{"compound": "GeSSe", "system": "neutral sulfur antisite on the selenium site (S_Se) in a sheet, cell size N_atoms = 36", "method": "DFT (LDA)", "remark": "doubtful", "ionization potential (IP) [eV]": 6.03}